Calculated properties

| formula | symmetry | system | theory | remark | result | lab value |
|---|---|---|---|---|---|---|
| GaB2N2Sb | Cm | - | PBE+D4 | - | hole mass (harmonic mean over directions) 0.299 m_e | - |
| InCl | - | two-dimensional structure, same cell size and shape as InBr | WC | - | hole mass (harmonic mean over directions) 0.694 m_e | - |
| CdZnS2 | P3m1 | +3% uniaxial strain along [11-20] | PW91 | - | hole mass (harmonic mean over directions) 0.408 m_e; energy relative to the unstrained cell 3.671 meV/atom; uniaxial stress, positive in tension 1.640 GPa | - |
| rhombohedral MgAl2HfO6 | R32, no. 155 | - | r²SCAN+rVV10 | - | hole mass (harmonic mean over directions) 0.841 m_e | - |
| rhombohedral BeZn3Hg3S7 | R3m, no. 160 | - | DFT (PBE) | - | hole mass (harmonic mean over directions) 0.289 m_e | - |
| rhombohedral Y3ScO6 | R3, no. 146 | biaxially strained by +1% in the (10-10) plane, cell otherwise fixed | DFT-LDA | doubtful | hole mass (harmonic mean over directions) 2.788 m_e | - |
| tetragonal Ge2ZrSnO6 | I4mm, no. 107 | - | DFT (PBEsol) | - | hole mass (harmonic mean over directions) 1.066 m_e | - |
| trigonal ordered Al0.5Ga0.5As | P3m1, no. 156 | - | DFT-LDA | - | hole mass (harmonic mean over directions) 0.163 m_e | - |
| monoclinic ordered WSe0.5Te1.5 | C2/m, no. 12 | - | rev-vdW-DF2 | doubtful | hole mass (harmonic mean over directions) 1.634 m_e | - |
| monoclinic ordered Ge0.25Si0.75O2 | C2/m, no. 12 | - | DFT (PBE) | - | hole mass (harmonic mean over directions) 1.248 m_e | - |
| CaF2 | Pnnm | - | DFT (PBEsol) | - | hole mass (harmonic mean over directions) 4.611 m_e | - |
| SnGeSi2O8 | P321 | P321 order with 100% unlike pairs | PBEsol+D3 | doubtful | hole mass (harmonic mean over directions) 2.738 m_e | - |
| HfZr3O8 | Amm2 | +5.4% shear strain between [001] and [010] | DFT (PBEsol) | doubtful | hole mass (harmonic mean over directions) 1.553 m_e | - |
| orthorhombic ordered Sc0.5Al0.5N | Pna2_1, no. 33 | biaxially strained by -2.25% in the (100) plane, cell otherwise fixed | DFT (PBEsol) | doubtful | hole mass (harmonic mean over directions) 0.716 m_e | - |
| zinc-blende GaP | F-43m, no. 216 | under biaxial strain of +2% in the (110) plane | GLLB-SC | - | hole mass (harmonic mean over directions) 0.239 m_e | unstrained GaP (F-43m): hole mass = 0.5 m_e (mean value) |
| Sr2AlNbO6 | P4/mmm | - | mBJ | doubtful | hole mass (harmonic mean over directions) 1.458 m_e | - |